Calculated properties

According to r²SCAN+rVV10, Sr2RhSb2 in C2/m has an interband contribution to ε2 at 3 eV of 7.7 and an interband contribution to ε2 at 5 eV of 6.4.
According to r²SCAN+U, V3O4F2 in C2/m, No. 12 has an effective mass of electrons of 3.80 m₀.
According to r2SCAN, Nb2O2F3 in C2/c, No. 15 has an electron effective mass along the b axis of 0.83 m₀ and a conduction-band effective mass along c of 1.6 m₀.
According to r2SCAN, RhPd2Au intermetallic in R-3m, No. 166 has an unscreened plasma energy of the conduction electrons of 6.22 eV, a minimum Drude plasma frequency over polarization directions of 5.52 eV, a −ε1/ε2 at 633 nm of 0.67, a solar-weighted absorptance of an optically thick sample of 27 %, a visible light transmittance of a 10 nm film of 20 % and a hyperbolic bandwidth of 0.00 eV.